DFT results

Calculations on polar orthorhombic (Pca21) ZrO2 with Al on 12.5% of the cation sites and Nb on 12.5% of the cation sites (no applied stress, one SQS realization with cell contents Zr24Al4Nb4O64) with r²SCAN (remark: not checked against measurements) yield a lattice constant a of 5.344 Å, a lattice constant b of 4.986 Å and a lattice constant c of 5.056 Å. With DFT-LDA, we obtain for Ga-doped layered hexagonal Al0.67Sc0.33N (16.7% of cation sites, layers held flat) (on a wurtzite-phase (0001) template at +1% epitaxial strain, single quasirandom Al24Sc16Ga8N48 supercell) (remark: not checked against measurements) a lattice constant a of 3.282 Å and a lattice constant c of 4.451 Å. Calculations on Sc-doped layered hexagonal AlN (16.7% of cation sites, layers held flat) (on a wurtzite-phase (0001) template at 0% epitaxial strain, single quasirandom Al40Sc8N48 supercell) with r²SCAN (remark: not checked against measurements) yield a lattice constant a of 3.184 Å and a lattice constant c of 4.460 Å. Calculations on polar orthorhombic (Pca21) HfO2 with Y on 6.25% of the cation sites and F on 3.12% of the anion sites (no applied stress, one SQS realization with cell contents Hf30Y2O62F2) with HSE (remark: not checked against measurements) yield a lattice constant a of 5.264 Å, a lattice constant b of 5.052 Å and a lattice constant c of 5.088 Å.